With r2SCAN+rVV10 on rescaled r2SCAN geometries, we obtain for Ar bound to the Si vacancy in trinickel silicide (Ni3Si) in Pm-3m, no. 221 (Ar coordinated by 12 Ni) (remark: not checked against measurements; the lowest interstitial has a host atom off its site, which may take a high barrier to reach; in the undisturbed crystal it would dissolve less, bind to vacancies more strongly and perhaps move faster; the small cell strains the interstitial, raising its energy) an Eb of interstitial Ar to the vacancy (no ZPE, Eb > 0 for attraction) of 6.80 eV and an Eb(Ar–vacancy) for interstitial Ar (positive = bound, incl. r²SCAN ZPE) of 6.81 eV.